Simulation summary

Compound & Space group & Case & Method & Remark & Energy difference ΔE with respect to the P3m1 phase [meV atom⁻¹] \\
\hline
2H-SiC & P6$_3$mc & initially wurtzite & PBE & - & 3.28 \\
tetragonal ordered CdSe$_{0.5}$Te$_{0.5}$ & P$\bar{4}$m2 & - & LDA & doubtful: it includes the strain energy of another functional's geometry & -7.07 \\
SnGe & P63/mmc & - & LDA & doubtful: it includes the strain energy of another functional's geometry & 79.00 \\
tetragonal ordered ZnS$_{0.5}$Se$_{0.5}$ & P$\bar{4}$m2 & - & PET-OMat-S (machine-learned potential) & - & -4.63 \\
LiSbS2 & I41/amd & - & MACE-MPA-0 (machine-learned potential) & - & -89.36 \\
CuAu-ordered InGaSb2 & P-4m2 & - & LDA & - & -15.42 \\
orthorhombic ordered In$_{0.5}$Al$_{0.5}$N & Pna2$_1$ & - & PBEsol & - & -104.6 \\
wurtzite SiGe & P63mc & - & MS2 & - & 15.69 \\
3C-GeC & - & - & WC & doubtful: it includes the strain energy of another functional's geometry & -0.36 \\
hexagonal AgSn & P6$_3$/mmc & - & r2SCAN+D3(BJ) & doubtful: it includes the strain energy of another functional's geometry & -86.21 \\
2H delafossite CuAlO$_2$ & - & - & r²SCAN & - & -486.3 \\
trigonal MgZn$_2$O$_3$ & P$\bar{3}$m1 & - & PBEsol & - & 34.38 \\
rhombohedral LiAlO$_2$ & R3m & - & rigid-ion Morse (force field) & - & -150.8 \\
tetragonal ordered Mg$_{0.75}$Zn$_{0.25}$O & P4/mmm & - & LDA & - & -93.97 \\
cubic RuCo & Pm$\bar{3}$m & - & r²SCAN & doubtful: it includes the strain energy of another functional's geometry & -13.85 \\
cubic ordered Si$_{0.5}$Sn$_{0.5}$ & Fm$\bar{3}$m & - & PBE & doubtful: it includes the strain energy of another functional's geometry & 204.7 \\
ZnSnAs2 & P-4m2 & - & MS2 & doubtful: it includes the strain energy of another functional's geometry & -47.82 \\
rock-salt ZnS & Fm$\bar{3}$m & - & r2SCAN+D3(BJ) & doubtful: it includes the strain energy of another functional's geometry & 289.1 \\
tetragonal ordered Cd$_{0.5}$Zn$_{0.5}$S & P$\bar{4}$m2 & - & LDA & - & -19.23 \\
B2 TiCu & - & P4/mmm before relaxation & EAM (force field) & - & -193.9 \\
TiTa & R-3m & - & PET-MAD-S 1.6 (machine-learned potential) & - & -21.49 \\
CuAu-I ordered InGaAs2 & P-4m2 & - & MACE-MPA-0 (machine-learned potential) & - & -3.85 \\
orthorhombic LaScO3 & Pnma & - & revTPSS & doubtful: it includes the strain energy of another functional's geometry & -217.6 \\
tetragonal NaSbTe$_2$ & P4/mmm & - & BLYP & - & 54.58 \\